Within PET-MAD, on structures that it relaxed and DFT didn't, the (110) Fe1 Mn2 Si1 surface in F-43m, cubic (remark: on (110), next to Fe, Mn and Si) is found to have an E_ads(dissociated N2, adjacent fragments, MLIP//MLIP) of -2.55 eV.
Within PET-MAD, on structures that it relaxed and DFT didn't, the (11-20) Co5 Ga4 Mn1 surface in R-3m, rhombohedral (remark: on (11−20), next to Co and Mn) is found to have an E_ads(dissociated N2, adjacent fragments, MLIP//MLIP) of -2.86 eV.